Compound; Symmetry; System; Functional; Result
CaMn2PAs; P3m1; (11-20) surface, 7.5-Å-thick slab; DFT-LDA; "average DOS within approximately ±0.2 eV of the Fermi level 0.574 states/eV per atom; spin polarisation of the electronic states near the Fermi level 10.70 %; largest single-site spin moment (m_max) 2.463 μ_B"
NbWSe4; C2/m; sheet, 1 layer; GGA-PBE; average DOS within approximately ±0.2 eV of the Fermi level 0.583 states/eV per atom